Computed values

Q: What does r2SCAN give for Pb substituting for In (site 3 of 3) in Ba2Mg3In4Al (P-4m2) (1 in 16)?
A: The energy of substitution is -0.20 eV.

Task: estimate the optB88-vdW result for a tin dopant on an antimony site (SnSb) in orthorhombic As1 Cd1 Sb1 Sr2 (Cmc21, #36) (1/6 substitution) (remark: doubtful: it includes the strain energy of another functional's geometry).
Answer: energy of substitution 1.28 eV

Task: estimate the r2SCAN result for an iodine dopant on a tellurium site (ITe) (site 1 of 5) in rhombohedral Ga7 Te10 (R32, #155) (1/20 substitution).
Answer: energy of substitution 0.88 eV

Q: What does SevenNet-l3i5 (machine-learned potential) give for a zinc dopant on an iridium site (Zn_Ir) in tetragonal VIr (1/16 substitution)?
A: The energy of substitution is 1.15 eV.

Task: estimate the vdW-DF3-opt2 result for Ta substituting for Ca in Sr2CaAu2 (P4/mbm) (1 in 6) (remark: doubtful: it includes the strain energy of another functional's geometry).
Answer: energy of substitution 3.44 eV

Q: What does optB88-vdW give for a germanium dopant on an antimony site (GeSb) (site 3 of 3) in tetragonal As2 Ga7 Sb5 (I-4m2, #119) (1/10 substitution) (remark: doubtful: it includes the strain energy of another functional's geometry)?
A: The energy of substitution is 0.47 eV.

Q: What does PET-OMAD-S (machine-learned potential) give for a zinc dopant on a gallium site (ZnGa) (site 1 of 3) in orthorhombic Ga3 La4 Sn1 (Pmm2, #25) (1/12 substitution)?
A: The energy of substitution is 0.67 eV.

Task: estimate the LDA result for an antimony dopant on a silicon site (SbSi) in monoclinic Ag2 Ba1 S1 Si1 Te3 (Cm, #8) (1/4 substitution) (remark: doubtful: it includes the strain energy of another functional's geometry).
Answer: energy of substitution 1.31 eV